Calculated properties

| formula | case | theory | remark | result |
|---|---|---|---|---|
| silanol-terminated SiO₂(101) in the α-cristobalite structure, α_OH = 4.9 OH/nm² (single silanols only) | reaction O-Mo(NtBu)2(NMe2)* + H → O-Mo(NtBu)2(NMeCH2)* + H2 (hydrogen abstraction by a radical; following O-H* + Mo(NtBu)2(NMe2)2 → O-Mo(NtBu)2(NMe2)* + HNMe2; the grafted Mo is bonded to one O of the surface), surface cell area 1.63 nm² | ωB97M-V//r2SCAN+rVV10 | not checked against measurements; no saddle was found | E_a,overall incl. desorption (largest energy increase from any state to a later one) 0.15 eV |
| C diffusing outward at the Mo(110) surface | 1.8 × 10¹⁴ C atoms/cm², migration from the most favorable site 2.15–4.3 Å deep to the most favorable one no deeper than 2.15 Å | BEEF-vdW on rescaled rev-vdW-DF2 geometries | - | overall barrier height excluding zero-point energy 1.48 eV |
| H-terminated Si(110) | reaction SiH3(g) + H* → SiH4(g) (abstraction by a radical) at a surface Si atom, surface cell area 1.25 nm² | HSE06-D3(BJ)//r2SCAN+rVV10 with a ωB97M-V cluster correction | r2SCAN+rVV10 missed its lab check on barriers; no saddle was found; the barrier from the intact adsorbed state is unknown | E_a,overall incl. desorption (largest energy increase from any state to a later one) 0.20 eV |
| O diffusing outward at the Rh(110) surface | 1.6 × 10¹⁴ O atoms/cm², migration from the most favorable site 2.15–4.3 Å deep to the most favorable one no deeper than 2.15 Å | BEEF-vdW on rescaled rev-vdW-DF2 geometries | - | overall barrier height excluding zero-point energy 1.00 eV |